DFT results

Compound & Space group & System & Theory & 5 nm particle formation energy from slabs optimized with a machine learning potential rather than DFT [eV per atom] \\
\hline
Ti$_{24}$S$_{25}$ & C2, No. 5 & - & r2SCAN, with faces that a learned potential relaxed and DFT didn't & -1.450 \\
KZrBi & I4/mmm & face: (0 0 1) & r2SCAN+rVV10, with faces that a learned potential relaxed and DFT didn't & -0.279 \\
LiIr$_2$Ge & Fm$\bar{3}$m, No. 225 & - & r2SCAN, with faces that a learned potential relaxed and DFT didn't & -0.200 \\
LaGaF & R-3m & - & r2SCAN+rVV10, with faces that a learned potential relaxed and DFT didn't & -2.253 \\